Compound  System  Method  Remark  Effective coordination number in cation layer 1 from the surface, averaged over both faces  Effective coordination number in cation layer 2 from the surface, averaged over both faces  Effective coordination number in cation layer 3 from the surface, averaged over both faces
antipolar o-ZrO2 (010) film (Pbca, freestanding, 6 cation layers thick)  indexed in a 10.1 × 5.3 × 5.1 Å basis, double-sided HF adsorption, 2 per side per 51 Å² cell  r2SCAN+rVV10  not checked against measurements  6.1  6.8  6.8
c-CeO2(100) (fluorite, Fm-3m, free-standing slab, 6 cation layers)  with 1 adsorbed HCl per face in a 29 Å² surface unit cell  r2SCAN+rVV10  not checked against measurements  6.5  7.8  8.0